First-principles data

Crystal	Case	Method	Remark	Result
gaseous GeMe3(OiPr)⁺	doublet, cation of: isopropoxytrimethylgermane	ωB97X-D3(BJ)	-	q_Hirshfeld(Ge) 0.53 e; Hirshfeld charge on each CH3 ligand 0.02 e; isopropoxide ligand charge (Hirshfeld) 0.42 e; Hirshfeld spin on Ge 0.01; Hirshfeld ρ_s per Me ligand 0.02; Hirshfeld spin population of the OiPr group 0.94
gaseous GeO(OH)2⁺	doublet, cation of: dihydroxooxogermanium	ωB97X-D3(BJ)	-	q_Hirshfeld(Ge) 0.97 e; Hirshfeld charge on the terminal O atom bonded to the central Ge -0.03 e; Hirshfeld charge per hydroxo ligand 0.03 e; Hirshfeld spin on Ge 0.04; spin population (Hirshfeld) of the terminal oxygen attached to the central germanium 0.94; spin population on each coordinated hydroxide from Hirshfeld analysis 0.01
gaseous GeMeI⁻	doublet, anion of: iodo(methyl)germanium	ωB97X-D3(BJ)	-	q_Hirshfeld(Ge) -0.28 e; methyl ligand Hirshfeld charge q(Me) -0.28 e; q_Hirshfeld(I) -0.44 e; Hirshfeld spin on Ge 0.84; Hirshfeld spin population of the methyl group 0.09; Hirshfeld spin on I 0.07
gaseous GeHEt3	name: triethylgermane	ωB97X-D3(BJ)	-	q_Hirshfeld(Ge) 0.34 e; Hirshfeld charge on the terminal H atom bonded to the central Ge -0.09 e; stockholder (Hirshfeld) charge on each ethyl ligand -0.09 e
gaseous GeCl3(NSi2H6)	name: trichloro(disilylamino)germane	ωB97X-D3(BJ)	-	q_Hirshfeld(Ge) 0.48 e; lowest Cl Hirshfeld atomic charge -0.12 e; max. Hirshfeld charge on one Cl atom -0.10 e; Hirshfeld charge on the disilylamido ligand -0.15 e
gaseous GeCl3(OMe)⁺	doublet, cation of: trichloro(methoxy)germane	ωB97X-D3(BJ)	-	q_Hirshfeld(Ge) 0.54 e; net charge on each Cl atom from Hirshfeld population analysis 0.02 e; Hirshfeld partial charge on the methoxido ligand 0.42 e; Hirshfeld spin on Ge 0.01; unpaired spin population on each chlorine from Hirshfeld analysis 0.02; Hirshfeld spin pop. on OMe 0.96
gaseous GeMeI2⁺	singlet, cation of: diiodo(methyl)germanium	ωB97X-D3(BJ)	-	q_Hirshfeld(Ge) 0.49 e; methyl ligand Hirshfeld charge q(Me) 0.13 e; net charge on each I atom from Hirshfeld population analysis 0.19 e
gaseous GeMe2(NH2)2⁺	doublet, cation of: diaminodimethylgermane	ωB97X-D3(BJ)	-	q_Hirshfeld(Ge) 0.57 e; Hirshfeld charge on each CH3 ligand 0.05 e; Hirshfeld q(NH2) per ligand 0.16 e; Hirshfeld spin on Ge 0.01; Hirshfeld ρ_s per Me ligand 0; Hirshfeld spin on each NH2 group 0.50
gaseous GeMe3(NHMe)⁺	doublet, cation of: trimethyl(methylamino)germane	ωB97X-D3(BJ)	-	q_Hirshfeld(Ge) 0.51 e; Hirshfeld charge on each CH3 ligand 0.01 e; Hirshfeld charge on the methylamido ligand 0.46 e; Hirshfeld spin on Ge 0.03; Hirshfeld ρ_s per Me ligand 0.02; Hirshfeld spin population on the methylamido ligand 0.93
gaseous GeH2FCl⁻	doublet, anion of: chlorofluorogermane	ωB97X-D3(BJ)	-	q_Hirshfeld(Ge) 0.09 e; net charge on each H atom from Hirshfeld population analysis -0.11 e; q_Hirshfeld(F) -0.38 e; q_Hirshfeld(Cl) -0.49 e; Hirshfeld spin on Ge 0.64; unpaired spin population on each hydrogen from Hirshfeld analysis 0.04
gaseous GeClI⁺	doublet, cation of: chloroiodogermylene	ωB97X-D3(BJ)	-	q_Hirshfeld(Ge) 0.62 e; q_Hirshfeld(Cl) 0.07 e; q_Hirshfeld(I) 0.31 e; Hirshfeld spin on Ge 0.48; Hirshfeld spin on Cl 0.16; Hirshfeld spin on I 0.36
gaseous Ge(SiMe3)Cl3	name: trichloro(trimethylsilyl)germane	ωB97X-D3(BJ)	-	q_Hirshfeld(Ge) 0.31 e; Hirshfeld charge on the trimethylsilyl ligand 0.18 e; net charge on each Cl atom from Hirshfeld population analysis -0.16 e
gaseous GeMe2Cl⁻	singlet, anion of: chlorodimethylgermanium	ωB97X-D3(BJ)	-	q_Hirshfeld(Ge) -0.07 e; Hirshfeld charge on each CH3 ligand -0.27 e; q_Hirshfeld(Cl) -0.40 e
gaseous GeCl(NH2)3⁻	doublet, anion of: triaminochlorogermane	ωB97X-D3(BJ)	-	q_Hirshfeld(Ge) 0.25 e; q_Hirshfeld(Cl) -0.52 e; min. Hirshfeld charge, single NH2 ligand -0.25 e; highest Hirshfeld charge on an NH2 ligand -0.24 e; Hirshfeld spin on Ge 0.56; Hirshfeld spin on Cl 0.17
gaseous GeF4(SMe2)	name: (dimethyl sulfide)tetrafluorogermanium	ωB97X-D3(BJ)	-	q_Hirshfeld(Ge) 0.61 e; lowest F Hirshfeld atomic charge -0.25 e; max. Hirshfeld charge on one F atom -0.23 e; Hirshfeld charge on the dimethyl sulfide ligand 0.32 e
gaseous GeH2(OH)2⁻	doublet, anion of: dihydroxygermane	ωB97X-D3(BJ)	the ion is at best metastable	q_Hirshfeld(Ge) 0.02 e; q_min (Hirshfeld, one terminal H on central Ge) -0.14 e; highest Hirshfeld atomic charge of a terminal hydrogen bound to the central germanium -0.12 e; Hirshfeld charge per hydroxo ligand -0.38 e; Hirshfeld spin on Ge 0.56; lowest Hirshfeld atomic spin population of any monatomic H ligand on the central Ge 0.01
gaseous GeH3Br	name: bromogermane	ωB97X-D3(BJ)	-	q_Hirshfeld(Ge) 0.30 e; net charge on each H atom from Hirshfeld population analysis -0.05 e; q_Hirshfeld(Br) -0.16 e
gaseous GeO2⁺	doublet, cation of: germanium dioxide	ωB97X-D3(BJ)	-	q_Hirshfeld(Ge) 1.14 e; lowest O Hirshfeld atomic charge -0.18 e; max. Hirshfeld charge on one O atom 0.04 e; Hirshfeld spin on Ge -0.01; min. Hirshfeld spin on one O atom 0.09; maximum Hirshfeld N_α − N_β on one O atom 0.91
gaseous GeS	name: germanium monosulfide	ωB97X-D3(BJ)	-	q_Hirshfeld(Ge) 0.28 e; q_Hirshfeld(S) -0.28 e
gaseous GeHI2⁺	singlet, cation of: diiodogermyl radical	ωB97X-D3(BJ)	-	q_Hirshfeld(Ge) 0.50 e; q_Hirshfeld(H) 0.04 e; net charge on each I atom from Hirshfeld population analysis 0.23 e
gaseous GeH2(AsH3)⁺	doublet, cation of: (arsine)dihydridogermanium	ωB97X-D3(BJ)	-	q_Hirshfeld(Ge) 0.38 e; Hirshfeld charge q per single-atom H ligand on the central Ge 0.01 e; Hirshfeld charge on the arsine ligand 0.60 e; Hirshfeld spin on Ge 0.78; Hirshfeld spin density on each terminal H of the central Ge atom 0.06; Hirshfeld spin population on the arsine ligand 0.10
gaseous Ge(iPr)Cl3⁺	doublet, cation of: trichloro(isopropyl)germane	ωB97X-D3(BJ)	-	q_Hirshfeld(Ge) 0.50 e; Hirshfeld charge on the isopropyl group 0.47 e; net charge on each Cl atom from Hirshfeld population analysis 0.01 e; Hirshfeld spin on Ge 0.18; Hirshfeld spin population on the isopropyl ligand 0.61; unpaired spin population on each chlorine from Hirshfeld analysis 0.07
gaseous GeH(OMe)3⁻	doublet, anion of: trimethoxygermane	ωB97X-D3(BJ)	the ion is at best metastable	q_Hirshfeld(Ge) 0.27 e; Hirshfeld charge on the terminal H atom bonded to the central Ge -0.11 e; lowest charge on any coordinated methoxy group from Hirshfeld population analysis -0.41 e; most positive Hirshfeld fragment charge of a methoxo (OCH₃) ligand -0.34 e; Hirshfeld spin on Ge 0.55; spin population (Hirshfeld) of the terminal hydrogen attached to the central germanium 0.03
gaseous GeCl2(NH2)⁻	singlet, anion of: amidodichlorogermanium	ωB97X-D3(BJ)	-	q_Hirshfeld(Ge) 0.05 e; lowest Cl Hirshfeld atomic charge -0.42 e; max. Hirshfeld charge on one Cl atom -0.37 e; sum of Hirshfeld atomic charges in the amido ligand -0.26 e